DFT-r2SCAN gives V2CoRhGe2 (Pm) an average partial charge on vanadium by Bader partitioning of 1.20 e, an average partial charge on cobalt by Bader partitioning of -0.81 e, an average partial charge on rhodium by Bader partitioning of -1.18 e and an average partial charge on germanium by Bader partitioning of -0.20 e.